DFT results

1. atomic O on the Si/Ti-terminated C54-TiSi2(131) surface, axes a < b < c, 1.4 O atoms/nm², most stable site: rev-vdW-DF2 frequency ν of the softest of the three localized O modes with the host held fixed 311 cm⁻¹, second lowest of the three O normal-mode frequencies in a rigid host 384 cm⁻¹, O vib. freq. (fixed host, max. of 3 modes) 566 cm⁻¹